Simulation summary

GGA-PBEsol predicts that TiGeSi2N4O2 (space group P1, triclinic) (+1% [010] uniaxial strain) (remark: doubtful) has an electron effective mass m* of 1.41 m0.
PET-OMat-S (machine-learned potential) gives LiLaV2O7 (space group I-4m2) a volume of 12.2 A^3/atom.
MACE-MPA-0 (machine-learned potential) predicts that CdSnZn2O4 (space group Imm2, orthorhombic) has a volume of 17.5 A^3/atom.
r²SCAN predicts that Fe4RhCo3 (space group P4/mmm, tetragonal) has a ΔE_f of -0.21 eV/atom.
r²SCAN gives Cu2Zn (space group I4/mmm, tetragonal) (at the lattice parameters of Ag2Zn) a density of states N(E) averaged over approximately E_F ± 0.2 eV of 0.318 states/eV per atom and an average electron speed at the Fermi level of 10.68 10⁵ m/s.
PBE+D3(BJ)+SOC gives a 2D sheet of InSe (in-plane strain: -0.75%, biaxial) a VBM depth below vacuum of 5.94 eV.
Tersoff (force field) predicts that Si7C (space group P-43m, cubic) has a volume of 17.0 A^3/atom.
When TiNiSn (F-43m) is measured, the shear modulus is 67.5 GPa (half-Heusler, isotropic polycrystal, printed as c44, RUS) and the Young's modulus is 171.6 GPa (half-Heusler, polycrystal, hot-pressed, RUS). GGA-PBEsol gives half-Heusler TiNiSn a Voigt–Reuss–Hill shear modulus of 75.44 GPa, a Hill-averaged Young's modulus of 191.9 GPa, an elastic tensor component C11 of 248.3 GPa, an elastic tensor component C12 of 86.51 GPa and an elastic tensor component C44 of 72.00 GPa.